DFT results

crystal & symmetry & case & method & remark & result \\
\hline
InSBr & Pmn21 & - & r2SCAN+D3(BJ) & without LO-TO splitting & highest zone-center phonon 315 cm-1 \\
Br4CsIn2Tl & P2/m, #10 & - & hybrid DFT (HSE06) & - & calculated band gap 2.8 eV \\
Au3InZr4 & P4/mmm, #123 & - & DFT (PBEsol) & - & lowest optical phonon at the zone centre (negative if imaginary) 65.92 cm⁻¹; resistivity from phonons at 300 K (in the basal plane) 22.67 μΩ cm; resistivity from phonons at 300 K (along c) 35.92 μΩ cm; electron-phonon coupling constant λ 0.644; electrons' mean free path at 300 K 3.805 nm \\
GeLaRhY & Amm2, #38 & - & MS-B86bl & - & calculated band gap 0.0 eV \\
GaMgSe2Te2Tl & C2, #5 & - & DFT (PBEsol) & without LO-TO splitting & highest zone-center phonon 256 cm-1 \\
HgSSeZn & P63mc, #186 & - & DFT-LDA & - & shear modulus (Hill average) 16.81 GPa; Young's modulus (Hill average) 46.67 GPa; elastic constant C11 91.26 GPa; elastic constant C12 60.29 GPa; elastic constant C13 52.73 GPa \\
C4SiTiV2 & P3m1, #156 & - & DFT (PBEsol) & - & volume 11 Å³/atom \\
SrMg2Sb2O8 & R-3 & - & DFT (r2SCAN) & - & hole mass (harmonic mean over directions) 2.709 m_e \\
Ca2Y2AgAuTe6 & Amm2 & +2% biaxial strain in the (001) plane, other dimensions held & r2SCAN+SOC & - & calculated smallest direct gap 1.071 eV \\
BCV2 & Amm2, #38 & - & DFT-LDA & - & density of states within about 0.2 eV of the Fermi level 0.515 states/eV per atom; mean Fermi velocity 3.886 10⁵ m/s \\
GaB2As3 & P3m1 & - & PET-OMAD-S (machine-learned potential) & - & volume 16 Å³/atom \\
BaIn2 & Imma, #74 & - & DFT (r2SCAN) & - & lowest optical phonon at the zone centre (negative if imaginary) 61.82 cm⁻¹ \\
β-copper mercury iodide & I-42m, #121 & -3% uniaxial strain parallel to [001] & DFT-LDA & - & energy relative to the unstrained cell 1.489 meV/atom; uniaxial stress, positive in tension -0.503 GPa \\
Au5Sc & F-43m, #216 & - & SevenNet-0 (machine-learned potential) & - & formation energy -0.3 eV/atom \\
BPt2 & P63/mmc, #194 & ε_biax = +1.5% in the (0001) plane & OFR2 & - & volume 13 Å³/atom \\
Al3PtTi2 & R-3m, #166 & - & PET-OMat-S (machine-learned potential) & - & formation energy -0.7 eV/atom \\